Q: What does r2SCAN+rVV10 give for Hf(NEt2)4 adsorbed on dried amorphous SiO2, with strained, exposed Si and 1.4 free OH per nm² (not dissociated, surface concentration 0.34E14 cm-2) (remark: one small patch, and a learned potential made the glass; the surface is metastable, as it has a lower form; at best metastable, as a reacted form is lower in r2SCAN+rVV10)?
A: The deformation energy of the surface is 1.83 eV, the deformation energy of the adsorbate is 1.57 eV, the interaction energy of the deformed adsorbate and surface is -5.04 eV and the nonlocal dispersion term of the adsorption energy is -0.90 eV.

Task: estimate the r2SCAN-D4//ωB97X-D3(BJ) result for the gas-phase dissociative electron attachment e⁻ + HCNH → NH + CH⁻ (parent molecule: iminomethyl radical) (remark: not checked against measurements).
Answer: thermochemical threshold energy at 0 K 5.60 eV

Q: What does DD-r2SCAN give for a Zn-on-Si substitution in sinoite (disilicon dinitride oxide) (net magnetization 1 μB (q = -1), 0 μB (q = -2)) (remark: such barriers missed their lab check, and real ones can be far lower)?
A: The Marcus capture barrier (hole capture at charge -2) is 0.70 eV.

Task: estimate the scalar-relativistic ωB97M-V result for an isolated neutral Ar–Os atom pair (lowest-lying state found, measured from the free-atom dissociation limit) (remark: not checked against measurements; lacks spin-orbit coupling, which matters here).
Answer: interaction energy (1 Å apart) 141.2 eV, interaction energy (1.1 Å apart) 89.96 eV, interaction energy (1.2 Å apart) 58.49 eV, interaction energy (1.3 Å apart) 38.56 eV, interaction energy (1.4 Å apart) 25.66 eV and interaction energy (1.5 Å apart) 17.24 eV

Q: What does RPBE//rev-vdW-DF2 give for C adatom on Rh(211) (remark: the same calculation in rev-vdW-DF2 missed its lab check)?
A: The formation energy (against CH4(g) and H2(g)) is 1.34 eV.

Q: What does harmonic transition-state theory on r2SCAN+rVV10//rev-vdW-DF2 give for the reaction Ni(CO)* → Ni* + CO* on Ni-terminated δ-Ni2Si(100) (axes b < a < c) (remark: the same calculation in rev-vdW-DF2 missed its lab check on barriers)?
A: The log10 of the forward rate constant in s⁻¹ (200 °C) is 7.8, the log10 of the forward rate constant in s⁻¹ (300 °C) is 8.6, the log10 of the forward rate constant in s⁻¹ (400 °C) is 9.2 and the log10 of the backward rate constant in s⁻¹ (300 °C, per site at unit coverages) is 9.2.

Q: What does r2SCAN-D4/SMD//B3LYP-D4 give for silicon–hydrogen bond cleavage by the HF2⁻ ion in water for silicon modeled as a Si(SiH3)F2-H cluster (3 extra explicit H2O, [etchant] = 1 M, associative pathway) (remark: this method missed its lab check)?
A: The Gibbs energy of the product complex relative to the separated reactants (25 °C) is -118.0 kJ/mol.

Task: estimate the DD-PBE0 on HSE06 geometries result for the H-O pair (H_i–O_i) in zinc-blende SiGe in F-43m, No. 216 (an ordered alloy, charge 0, spin 1/2, about Cs symmetry, nucleus: Si with 4 Ge at 2.40 Å, 6.0 Å from the atom with the most spin, mean of 2 alike) (remark: this charge is never the stable one).
Answer: net spin on the atom (in its Voronoi cell) 0.017 electrons